{"compound": "manganese metavanadate", "space_group": "No. 12", "method": "PBE+U", "remark": "the magnetic order is undecided", "magnetic moment [μ_B/atom]": 0.56}
{"compound": "MgSnF₄", "space_group": "No. 156", "method": "DFT-PBE", "magnetic moment [μ_B/atom]": 0.00}
{"compound": "ThRh₂Si₂", "space_group": "No. 139", "method": "DFT-r2SCAN", "magnetic moment [μ_B/atom]": 0.00}
{"compound": "CsKPdAs₂", "space_group": "No. 63", "method": "HSEsol", "magnetic moment [μ_B/atom]": 0.00}
{"compound": "CsGaSnTe₄", "space_group": "No. 23", "method": "DFT-r2SCAN", "magnetic moment [μ_B/atom]": 0.00}
{"compound": "KCu₂Mg₂V₃O₁₂", "space_group": "No. 15", "method": "DFT-r2SCAN", "magnetic moment [μ_B/atom]": 0.00}
{"compound": "K₂Al₅Sb₃O₁₆", "space_group": "No. 1", "method": "DFT-r2SCAN", "magnetic moment [μ_B/atom]": 0.00}
{"compound": "V₃SeCl₇", "space_group": "No. 156", "method": "r²SCAN+U+rVV10", "magnetic moment [μ_B/atom]": 0.00}
{"compound": "Li₅SrBeN₃", "space_group": "No. 12", "method": "DFT-r2SCAN", "magnetic moment [μ_B/atom]": 0.00}
{"compound": "Cs₂BeSn₄", "space_group": "No. 216", "method": "DFT-r2SCAN", "magnetic moment [μ_B/atom]": 0.00}
{"compound": "Ti₃Ru₂Rh₂Sn₄", "space_group": "No. 166", "method": "DFT-r2SCAN", "magnetic moment [μ_B/atom]": 0.00}
{"compound": "δ-TiCu", "method": "DFT-PBE", "magnetic moment [μ_B/atom]": 0.00}
{"compound": "Cr3S2Cl2", "space_group": "P-1", "method": "r²SCAN+rVV10", "magnetic moment [μ_B/atom]": 0.00}
{"compound": "KLaMgMoO₆", "space_group": "No. 216", "method": "DFT-r2SCAN", "magnetic moment [μ_B/atom]": 0.00}
{"compound": "Li3Cr2VO6", "space_group": "C2/m", "method": "r²SCAN+U", "magnetic moment [μ_B/atom]": 0.00}
{"compound": "RbAuI₃", "space_group": "No. 139", "method": "HSEsol", "magnetic moment [μ_B/atom]": 0.00}